rhombohedral In2 Se4 Sn1 in R-3m / rVV10 (remark: without LO-TO splitting) / maximum zone-center phonon frequency (no LO-TO splitting) 180 cm-1